Simulation summary

Q: What does HSE06+D3(BJ) give for Hf₃Te₂ in I4/mmm, No. 139 (+2.4% biaxial (001) strain at constant perpendicular cell length)?
A: The computed band gap is 0.00 eV.